Computed values

* Ta substituting for Hf at the 180° domain wall on (100) in ferroelectric orthorhombic (Pca2_1) HfO2, with the tetragonal pattern reversed and the polar layers in register, charge +1, defect at (0, 0, 0) of the non-polar parent's cell, one defect per 51 Å² of wall: r2SCAN+rVV10 distance from Ta to its nearest bonded neighbour at the lowest-energy domain-wall site 1.90 Å, Bader charge on Ta at the lowest-energy domain-wall site 3.04 e, distance from Ta to its nearest bonded neighbour in the preferred domain 1.92 Å, net atomic charge of Ta from Bader analysis, preferred domain 3.04 e